According to HSE06 on r2SCAN+rVV10 geometries, Hi⁺ bonded to O at the 180° domain boundary on the (010) plane in polar Pca2₁ Hf0.5Zr0.5O2 (unreversed tetragonal mode, in-register polar layers, c-layered cations, q = +1, O site (CN = 3) at nonpolar parent position (0.25, 0.75, 0.25), ADW = 53 Å² per defect, DW motion via intra-tetrahedral O displacement) (remark: not checked against measurements) has a domain-wall propagation barrier in the absence of the defect, at equal wall area of 0.145 eV.

According to PBEsol ΔSCF on r2SCAN+rVV10 geometries, a Ga atom (bonded to 3 C, and to 2 Ru and Al of the surface) of intact adsorbed GaMe3 on clean (110) surface of RuAl (adsorption density 1.00 nm⁻²) (remark: its lab check passed, but had no case like this; its calibration, in a metal, may not carry over; at best metastable, as a reacted form is lower) has an EB(Ga 2p3/2) (EF = 0, calibrated to one experimental line) of 1116.14 eV.

At the r2SCAN+rVV10//rev-vdW-DF2 level, adsorbed CHCHCHCHCHO on Ru(0001) (remark: the same calculation in rev-vdW-DF2 missed its lab check) shows a ΔE_form with CH4, H2O and H2 gases as the energy reference of 4.26 eV.

At the PBEsol level, Al substituting for Co at the coincidence interface of Si-terminated CoSi2(111) with β-Si3N4(0001) (one solute atom per 0.49 nm², matched at 4:1 surface cells, rotated by 0°, Si3N4 strained by -1.2% and -1.2%) (remark: not checked against measurements; an idealized interface, with no sites tried inside the Si3N4) shows a segregation energy at the most stable site, relative to a substitutional site in bulk CoSi2 (negative = favorable segregation) of -1.17 eV.

According to r2SCAN with half a core hole, an O atom (neighbours Ga at 1.81 Å (which has 4 O), In at 2.04 Å (4 O), Zn at 2.40 Å (5 O); 3.43 Å from the defect) at an O vacancy (charge 0; the missing O was bonded to 1 In and 2 Zn; nearest metals In at 2.0 Å, Zn at 2.2 Å, Zn at 2.6 Å, Ga at 3.1 Å and Ga at 3.3 Å) in amorphous InGaZnO4 of low density (4.75 g/cm³) (1 eV broadening, energy scale calibrated to ZnO's measured peak) (remark: not checked against measurements; a learned potential made the glass; includes a lasting rearrangement of the glass) has a X-ray absorption cross-section σ at O K-edge peak 1 of 2 of 0.61 Mb and an absolute height of the 2nd of 2 peaks in the oxygen K-edge absorption spectrum of 1.06 Mb.

At the HSE06 on r2SCAN geometries level, a Ga atom (bonded to 4 O; 3.35 Å from the defect) at interstitial H (charge -1; as a hydroxyl; nearest metals Ga at 2.5 Å, Ga at 2.5 Å, Ga at 2.8 Å, Ga at 3.0 Å and Ga at 3.0 Å) in Ga2O3 (amorphous) (remark: such values missed their lab check; a learned potential made the glass; metals trap two of the electrons, and in HSE06 such forms are almost never as stable as charge +1; includes a lasting rearrangement of the glass; the sign means little, as η is near 1) shows a NQCC C_Q for Ga-71 of 26.1 MHz.

According to LAK + Boltzmann transport with a constant mean free path, trinickel phosphide (space group I-4, #82) (r2SCAN-relaxed structure) (remark: the same calculation in r2SCAN missed its lab check; so anisotropic that a polycrystal's value can lie far from the mean) has an apparent carrier density 1/(e·abs(⟨RH⟩)) at 295 K of 5.75 ×10²² cm⁻³ and a μH(295 K) per nm of mean free path of 0.663 cm2/V·s.

At the B2GP-PLYP-D3(BJ)//ωB97X-D3(BJ) level, the gas-phase DEA reaction CF2ICF2I + e⁻ → CF2ICFI + F⁻ (parent molecule: tetrafluoro-1,2-diiodoethane) (remark: not checked against measurements) shows a thermochemical threshold Eth(0 K) of 1.34 eV.

According to B2GP-PLYP-D3(BJ)//ωB97X-D3(BJ), the gas-phase dissociation triaz → (CH3)2CHNN + NiPr (parent molecule: the neutral radical of the 1,3-diisopropyltriazenido ligand) (remark: not checked against measurements) has an energy required to break the bond at T = 0 K of 1.53 eV.

According to r2SCAN on r2SCAN+rVV10 geometries, a free-standing ZrO2 slab (parent phase: antipolar orthorhombic Pbca, orientation: (211), cation layers: 3) (indices defined for lattice constants 10.1, 5.3, 5.1 Å, nothing adsorbed) (remark: not checked against measurements) has a surface energy γ (mean of both faces) of 1.25 J/m2, a total energy relative to the bulk m-phase (P21/c) of 630.2 meV per cation, a bulk energy of the parent phase with respect to monoclinic P21/c bulk of 39.8 meV per cation and a magnitude of the vacuum-level step across the film of 0.00 eV.

According to B2GP-PLYP-D3(BJ)//ωB97X-D3(BJ), the gas-phase dissociation Si(vinyl)2 → Si(vinyl) + C2H3 (remark: not checked against measurements) has an energy required to break the bond at T = 0 K of 3.66 eV.

According to HSE06, interstitial Ru in AlSb (space group F-43m) (with the pure elements as reservoirs) (remark: a lower state may be missing; a hybrid suits this metal reservoir poorly; not checked against measurements) has a defect formation enthalpy with the Fermi energy at midgap of 1.40 eV, a stable charge state q at midgap EF of 0.00 e, a formation energy (charge +1, Fermi level at VBM) of 1.14 eV, a formation energy (charge 0, Fermi level at VBM) of 1.40 eV and a formation energy (charge -2, Fermi level at VBM) of 4.46 eV.

According to PBEsol ΔSCF on r2SCAN+rVV10 geometries, a C atom (in C2H5Al; bonded to 3 H and C) of the adsorbed product of the step O-H* + O-AlEt2* → (O)2AlEt* + C2H6 (earlier: AlEt3 monomer binds at O-H and loses Et as C2H6) on amorphous SiO2 with 4.1 OH per nm² (coverage 0.69 per nm²) (remark: its lab check passed, but had no case like this; one small patch, and a learned potential made the glass; the surface is metastable, as it has a lower form; the product may have lower forms) has a C 1s BE (vs. E_vac of the adsorbate-free surface, one-point calibration to experiment) of 290.54 eV.

At the r2SCAN + a Boltzmann size-effect model level, Mg2Cu (space group Fddd, #70) (upper face (101), I along [010], single grain, diffuse surfaces (p = 0), lattice axes ordered a < b < c) (remark: not checked against measurements; its bulk resistivity comes from a calculation that missed its lab check) shows a ρ_film (5 nm, 295 K) of 21.8 μΩ cm, a ρ_film (10 nm, 295 K) of 14.6 μΩ cm and a ρ_film (20 nm, 295 K) of 10.6 μΩ cm.

At the r2SCAN+rVV10//rev-vdW-DF2 level, CHC overlayer on Ti5Si3(0001) with both Si and Ti exposed (surface cell area 1.44 nm²) (remark: not checked against measurements; the surface itself rearranges; a forced packing, past saturation; run without spin, with rev-vdW-DF2's change with spin added; the program warned about an electronic state) shows an adlayer formation energy per adsorbate at 9.0/nm², with gaseous CH4 and H2 as reference states of 3.40 eV.

At the PBE0-D3(BJ) level, the gas-phase reaction NbF5(NMe3) → NbF5 + NMe3 (remark: not checked against measurements) shows a BDE at 298 K of 114.4 kJ mol⁻¹ and a ΔS_rxn at 298 K and 1 bar of 160 J/(mol K).